Simulation summary

formula  space group  system  method  remark  result  lab value
Cr4AlN3  P63/mmc  -  PBEsol+SOC  -  DOS near EF (about ±0.4 eV) 0.788 states/eV per atom; largest single-site spin moment (m_max) 2.373 μB; maximum absolute site-resolved orbital moment m_orb 0.030 μB  -
orthorhombic Al₆W₂Ta  C222, #21  -  PET-MAD-S 1.6 (machine-learned potential)  -  ΔHf -0.1 eV per atom  -
cubic Ga₄ZnMnO₈  F4̄3m, #216  +2% biaxial strain parallel to (111)  PBEsol  -  mean atomic volume 11 Å^3/atom  -
paraguanajuatite (bismuth selenide)  -  +3% uniaxial deformation along [11̄00]  HSE06+D3  -  calculated minimum direct energy gap 0.820 eV; total energy per atom referenced to zero strain 5.647 meV per atom; uniaxial tensile stress (negative in compression) 2.019 GPa  unstrained Bi2Se3 (tetradymite, R-3m): band gap 0.27 eV (298 K)
monoclinic Bi₂PtPdO₈  P2/m, #10  +1% biaxial strain parallel to (100)  vdW-DF2  -  DOS near EF (about ±0.4 eV) 0.411 states/eV per atom  -
LaSe2  P4/nmm  -  r²SCAN-L  doubtful: the cell isn't fully relaxed  DOS near EF (about ±0.2 eV) 0.170 states/eV per atom  -
triclinic C₁₂H₃₆Cl₁₂O₆S₆Tc₃  P1̄, #2  at a pressure of 3 GPa  r²SCAN+rVV10  -  mean atomic volume 11 Å^3/atom  -
1T-palladium diselenide  -  -  LDA  -  DOS near EF (about ±0.2 eV) 0.404 states/eV per atom; average electron speed at the Fermi level 5.784 10⁵ m/s  -